ZrRu3O8 (Immm), on the lattice of TiRu3O8; PBEsol+DMFT; theoretical band gap E_g 0.00 eV